Simulation summary

| Formula | Symmetry | Case | Method | Average DOS within approximately ±0.4 eV of the Fermi level [states/eV per atom] |
|---|---|---|---|---|
| Zr3GeN | Cmcm | carbon-on-nitrogen substitution (C_N), 1/6 substitution | r2SCAN meta-GGA | 0.449 |
| V7Co | Im-3m | - | BEEF-vdW | 1.367 |